DFT results

When a bilayer of α-In2Se3-type Ga2Se3 (fourfold side down) on α-In2Se3-type Ga2Se3 (fourfold side up) in AcBbA CbBaC stacking (site order: bottom to top, uppercase = anion) is calculated with rev-vdW-DF2 (remark: not checked against measurements; sensitive to the choice of valence shells), the energy relative to AcBbA BaAcB stacking is -6.44 meV per unit cell and the vertical separation between the closest atomic planes of neighboring layers is 3.166 Å.
When interstitial O in amorphous InGaZnO4 of low density (5.24 g/cm³) (at a site where it rests at charge 0 as a peroxide ion, with O bonded to Ga at 1.93 Å, In at 2.28 Å, and O bonded to Zn at 1.96 Å, In at 2.22 Å) is calculated with HSE06 hybrid DFT (remark: a learned potential made the glass; not checked against measurements, and a related check on crystals missed; a single hole may be bound too weakly; one site in one model; a lower form of another sort isn't counted), the effective correlation energy U is -0.66 eV.
We ran r2SCAN ΔSCF on r2SCAN+rVV10 geometries on a Si atom (bonded to 2 N and 2 C) of intact adsorbed SiMe2(NMe2)2 on bare TiN(100) (coverage 0.86 per nm²) (remark: not checked against measurements; the hole is probably overscreened in this small cell) and found that its core-level Si 2p3/2 binding-energy shift (relative to Si bonded to 2 N and 2 C in gaseous SiMe2(NMe2)2, after adding the adsorbate-free surface's work function) is -0.06 eV and its final-state (screening) part of the Si 2p3/2 shift (relative to Si bonded to 2 N and 2 C in gaseous SiMe2(NMe2)2, after adding the adsorbate-free surface's work function) is -1.68 eV.
When the reaction Mo(MeCp)(CO)2(NO) → Mo(MeCp)(CO)(NO)* + CO (Mo(MeCp)(CO)2(NO) = dicarbonyl(methylcyclopentadienyl)(nitrosyl)molybdenum) on β-Si<sub>3</sub>N<sub>4</sub>(0001) surface terminated with 6.0 OH nm⁻² and 6.0 NH nm⁻² (surface cell area 1.50 nm², p = 10 Pa) is calculated with transition-state theory on optB88-vdW//r2SCAN+rVV10 (remark: r2SCAN+rVV10 missed its lab check on sticking probabilities; a lower path may exist; the slab has a lower form; with estimated vibrations), the log10(r<sub>net</sub> / s⁻¹) per site at 150 °C, competing reactions neglected is -9.7, the log10(r<sub>net</sub> / s⁻¹) per site at 250 °C, competing reactions neglected is -8.1, the log10(r<sub>net</sub> / s⁻¹) per site at 350 °C, competing reactions neglected is -7.0 and the log10(r<sub>net</sub> / s⁻¹) per site at 450 °C, competing reactions neglected is -6.2.
We ran ωB97M-V//ωB97X-D3(BJ) on gaseous Pt(OH)2 (name: dihydroxoplatinum) (remark: not checked against measurements) and found that its vertical detachment energy of the anion is 2.63 eV.
When MeOH adsorbed on bare rutile TiO2(110) (adsorbed without dissociation, 0.87/nm²) is calculated with r2SCAN+rVV10 (remark: depends on the slab's thickness), the adsorption energy, defined as E(adsorbate/surface) − E(surface) − E(free adsorbate) is -1.38 eV.
We ran rev-vdW-DF2 on the reaction CH3N(CH)NH2* → CH3NCH* + NH2* on Ru(0001) (remark: not checked against measurements) and found that its ΔE<sub>rxn</sub> (species adsorbed separately) is -1.66 eV.
We ran ωB97X-D3(BJ) on gaseous TaCl4(dmae) (name: tetrachloro(2-dimethylaminoethoxo)tantalum) and found that its zero-point energy is 4.185 eV.
We ran scalar-relativistic ωB97M-V on an isolated neutral Zr–Zr atom pair (collision: head-on, energy: CM frame, electronic state: lowest found) (remark: not checked against measurements) and found that its closest-approach distance at 1 eV is 1.811 Å, its closest-approach distance at 3 eV is 1.732 Å, its closest-approach distance at 10 eV is 1.588 Å, its closest-approach distance at 30 eV is 1.399 Å, its closest-approach distance at 100 eV is 1.148 Å and its closest-approach distance at 300 eV is 0.907 Å.
We ran r2SCAN meta-GGA on wurtzite GaN (stress-free, lowest unconstrained path found for polarization reversal in 48 formula units) (remark: not checked against measurements) and found that its activation barrier for ferroelectric switching is 120.0 meV per formula unit.
We ran scalar-relativistic MP2 on an isolated pair of neutral Ag and Te atoms (lowest electronic state found, classical scattering by the repulsive part of the potential, by centre-of-mass energy) (remark: not checked against measurements) and found that its transport cross section at 100 eV is 5.36 Å² and its transport cross section at 300 eV is 3.55 Å².
When an In atom (bonded to 3 O at 2.06 to 2.35 Å and 2 P at 2.57 to 2.73 Å; 0.3 Å into the InP from the interface) in a stack of overlayer of Al<sub>2</sub>O<sub>3</sub> on (001)-oriented InP terminated by indium atoms is calculated with r2SCAN ΔSCF on HSE06 geometries (remark: atoms' shifts narrowly missed their lab check; one small model of the interface), the ΔBE(In 3d) vs. the InP interior mean is -0.05 eV.
When Bi impurity at the Σ5 (310)[001] symmetric tilt grain boundary in face-centered cubic Cu (area per solute atom of 0.81 nm²) is calculated with RPBE (remark: the same calculation in r2SCAN missed its lab check), the energy change on moving the solute from a substitutional site in bulk Cu to the most stable segregation site is -1.36 eV.
When the elementary step SiClF<sub>3</sub>* → SiF<sub>3</sub>* + Cl* on the Si-terminated (011) surface of MnP-type RhSi (axes b < a < c) is calculated with harmonic transition-state theory on RPBE//rev-vdW-DF2 (remark: the reactant is unbound in this method, so this means little), the log10 of the rate constant of the forward reaction in s⁻¹ at 200 °C is 1.6, the log10 of the rate constant of the forward reaction in s⁻¹ at 300 °C is 3.5 and the log10 of the rate constant of the forward reaction in s⁻¹ at 400 °C is 4.7.
When the aqueous cleavage of the Si-N bond of Si(OH)-NH at a corner of the cage Si4(NH)6, whose other corners bear H (a cluster model of silicon nitride) by F⁻ (3 further explicit waters, etchant at 1 mol/L, associative path) is calculated with ωB97M-V/C-PCM//B3LYP-D4 (remark: this method missed its lab check), the product-complex free energy at 25 °C, referenced to the free reactants is -57.1 kJ/mol.
When the gas-phase dissociative electron attachment e⁻ + Ni(CO)3(py) → Ni(CO)2(py)⁻ + CO (py: pyridine) is calculated with PBE0-D3(BJ)//ωB97X-D3(BJ) (remark: not checked against measurements), the reaction threshold energy from thermochemistry at 0 K is 0.35 eV.
We ran PBE0-D3(BJ)//ωB97X-D3(BJ) on gaseous RuCl3(NH2) (name: amidotrichlororuthenium) and found that its singlet–triplet electronic energy gap (E<sub>T</sub> − E<sub>S</sub>) is 0.19 eV.
We ran r2SCAN with semicore states on an O atom (bonded to 1 In and 3 Zn at 1.90 to 2.22 Å) in amorphous In-Zn oxide (In:Zn = 1:3) (defect-free, quenched sample 2) (remark: such values missed their lab check; a learned potential made the glass) and found that its NQCC C_Q for ¹⁷O is 3.31 MHz.
When an O atom (bonded to 2 Ga; to 3 Ga without the defect; 3.74 Å from the defect) at interstitial H (charge -1; as a hydroxyl; nearest metals Ga at 2.4 Å, Ga at 2.4 Å, Ga at 2.8 Å, Ga at 3.0 Å and Ga at 3.3 Å) in non-crystalline Ga<sub>2</sub>O<sub>3</sub> is calculated with r2SCAN meta-GGA (remark: such values missed their lab check; a learned potential made the glass; metals trap two of the electrons, and in HSE06 such forms are almost never as stable as charge +1; includes a lasting rearrangement of the glass), the NQCC C_Q for ¹⁷O is 5.05 MHz and the EFG tensor asymmetry is 0.60.
When the aqueous cleavage of the In-O bond of In(OH)2(H2O)-OZn(OH)(H2O)2 (a cluster model of an oxide of In, Ga, Zn or Sn, such as IGZO or ITO) by HF2⁻ (3 further explicit waters, etchant at 1 mol/L, a path on which the metal first binds the new group) is calculated with LC-ωPBE-D3(BJ)/SMD//B3LYP-D4 (remark: this method missed its lab check; the metal has fewer neighbors than in many solids, so may react far more easily than its film; the metal may hold too few waters; ωB97M-V's barriers on metals are below measured ones; forms with a further bridge, which can be much lower, were left out), the ΔG‡(25 °C, largest rise from reactants or any earlier minimum) is 30.0 kJ/mol and the decadic logarithm of the Eyring–Polanyi rate per bond in s⁻¹ at 25 °C with etchant at 1 mol dm⁻³ is 7.5.
When the aqueous cleavage of the Si-H bond of Si(OH)-H on an edge of a ten-atom cage cut from silicon and capped with H, as on a (100) face (a cluster model of silicon) by water (3 further explicit waters, in pure water, associative path) is calculated with ωB97M-V/SMD//B3LYP-D4 (remark: this method missed its lab check), the free energy of the pre-reaction complex with respect to the isolated reactants at 25 °C is 11.2 kJ/mol, the free energy of the adduct intermediate relative to the isolated reactants at 25 °C is 88.7 kJ/mol, the TS2 free energy referenced to the infinitely separated reactants (Si–H bond rupture and 2-fold H transfer, 25 °C) is 106.6 kJ/mol and the product-complex free energy at 25 °C, referenced to the free reactants is -62.5 kJ/mol.
We ran RPBE on atomic Si(ads) on the Si/Ti-terminated (0001) plane of Mn<sub>5</sub>Si<sub>3</sub>-type Ti<sub>5</sub>Si<sub>3</sub> (bulk-terminated, minimum-surface-energy termination) (remark: the same calculation in r2SCAN missed its lab check on pure metals' adatoms; uses lower magnetic states in which it wasn't relaxed) and found that its migration energy is 1.47 eV, its effective diffusion barrier, formation energy plus migration barrier, stoichiometric crystal at 300 °C is 2.68 eV and its migration barrier counted from the lowest metastable state on its path is 1.11 eV.
We ran r2SCAN ΔSCF on r2SCAN+rVV10 geometries on an O atom (in C5MoO5; bonded to C; one of 3 alike) of the adsorbed product of the step Mo(CO)6 → Mo(CO)5* + CO* on clean (110) surface of tungsten (at a coverage of 0.88/nm²) (remark: not checked against measurements; the product may have lower forms) and found that its initial-state part of the O 1s shift (relative to O bonded to C in gaseous hexacarbonylmolybdenum, after adding the adsorbate-free surface's work function) is -0.21 eV.
We ran optB88-vdW//rev-vdW-DF2 on CH3CHC adsorbed on N-terminated ε-TaN(10-11) (remark: the same calculation in rev-vdW-DF2 missed its lab check) and found that its formation energy (reference species: CH<sub>4</sub>(g), H<sub>2</sub>(g)) is 1.74 eV.
We ran r2SCAN + Landauer transport on the Σ31 (7-32)[11-2] symmetric tilt grain boundary in fcc Al (remark: this method missed its lab check) and found that its resistance-area product is 0.302 fΩ m², its mean probability of electron backscattering at the interface is 30.2 % and its Landauer conductance per unit area is 0.9985 ×10¹⁵ S/m².
We ran ωB97M-V/SMD//B3LYP-D4 on the aqueous cleavage of the In-Sb bond of InCl2(H2O)-SbH2 (a cluster model of InSb) by HBr (3 further explicit waters, etchant at 1 mol/L, its parts already together, a path on which the metal first binds the new group) (remark: this method missed its lab check; includes the metal's uptake of water; the metal may hold too few waters) and found that its E<sub>elec</sub>(RC) rel. to isolated reactants is -41.7 kJ/mol, its relative electronic energy of TS1 (In–Br bond forming, separated reactants = 0) is -37.9 kJ/mol, its first-intermediate electronic energy (after the metal binds a new group other than water, before bond cleavage) referenced to the reactants at infinite separation is -72.7 kJ/mol, its second-step (H transfer) transition-state electronic energy relative to the reactants at infinite separation is 21.3 kJ/mol, its electronic energy of the second intermediate (bond intact, new non-water ligand on the metal) relative to separated reactants is -36.5 kJ/mol and its electronic energy of the third transition state (In–Sb bond breaking) with respect to the separated reactants is -32.3 kJ/mol.
We ran a collision-limit estimate on r2SCAN-D4//PBE0-D3(BJ) with Lindemann falloff on the gas-phase reaction Ru(EtCp)(dmpd) → Ru(EtCp) + dmpd (dmpd: 2,4-dimethylpentadienyl) (remark: not checked against measurements) and found that its common logarithm of an upper bound to k in s⁻¹ at 300 °C, N<sub>2</sub> bath gas at 100 Pa is -23.6.
We ran r2SCAN+rVV10 on the tetragonal (P42/nmc) phase of ZrO<sub>2</sub> doped with Sm on 18.8% of cation sites, with 4.69% of the O sites vacant for charge compensation (cell and ions relaxed to zero stress, single Zr<sub>26</sub>Sm<sub>6</sub>O<sub>61</sub> SQS cell) (remark: this method missed its lab check; the polar phase is strongly distorted; the tetragonal cell is distorted, and is tetragonal only on average; nearer to cubic than to tetragonal) and found that its energy relative to the polar o-phase (Pca2_1) is -56.9 meV per formula unit.
When a surface O atom (bonded to H and Hf, and to Si of the adsorbate; 0.1 Å above the adsorbate-free surface's top heavy atom) beside intact adsorbed SiF4 on hydroxylated m-HfO<sub>2</sub>(-111) slab with 2.3 singly coordinated and 2.3 bridge-bonded OH groups per nm² of surface (at a coverage of 0.76/nm²) is calculated with r2SCAN ΔSCF on r2SCAN+rVV10 geometries (remark: its lab check passed, but had no case like this), the BE(O 1s) relative to E<sub>vac</sub> of the surface prior to adsorption (single-line experimental calibration) is 537.81 eV, the O 1s CLS relative to the substrate component is 2.60 eV, the ΔBE_initial(O 1s) vs. substrate peak is 1.00 eV and the core-hole screening contribution to the O 1s BE shift relative to the substrate signal is 1.60 eV.
We ran r2SCAN meta-GGA on V_O defect in the interface region of a-Al<sub>2</sub>O<sub>3</sub> on a-InGaZnO<sub>4</sub> (d<sub>int</sub> = 1.6 Å (in a-InGaZnO<sub>4</sub>, from interface #2)) (remark: one site in one model; one charge is only metastable; the glass itself may hold the carrier; includes a wider rearrangement of the stack; a lower structure may be missing; the same calculation in HSE06 missed its lab check) and found that its E(+2/+1) − E<sub>V</sub>, with E<sub>V</sub> of amorphous InGaZnO<sub>4</sub> is 2.32 eV and its E(+2/0) − E<sub>V</sub>, with E<sub>V</sub> of amorphous InGaZnO<sub>4</sub> is 1.86 eV.
When an O atom (bonded to 2 Ga and 1 Zn; 3.44 Å from the defect) at interstitial H (charge -1; as a hydroxyl; nearest metals Ga at 2.3 Å, Zn at 2.5 Å, Ga at 2.8 Å, Zn at 2.8 Å and Ga at 2.9 Å) in amorphous oxide with a metal composition of In:Ga:Zn = 1:3:2 is calculated with HSE06 on r2SCAN geometries (remark: such values missed their lab check; a learned potential made the glass; metals trap two of the electrons, and in HSE06 such forms are almost never as stable as charge +1), the NQCC C_Q for ¹⁷O is 5.75 MHz.
We ran HSE06 on r2SCAN geometries on an O atom (neighbours Zn at 2.01 Å (which has 4 O), In at 2.15 Å (5 O), Zn at 2.22 Å (4 O), In at 2.22 Å (4 O); 3.47 Å from the defect) at an O vacancy (charge +1; the missing O was bonded to 4 In; nearest metals In at 2.1 Å, In at 2.2 Å, In at 2.5 Å, In at 2.6 Å and In at 3.6 Å) in amorphous oxide with a metal composition of In:Ga:Zn = 3:1:1 (remark: a learned potential made the glass; the structure isn't a minimum in HSE06; this form is never the stable one in HSE06) and found that its s-projected atomic spin population (PAW sphere) is 0.010 electrons and its p component of the local spin magnetization in the PAW sphere is 0.092 electrons.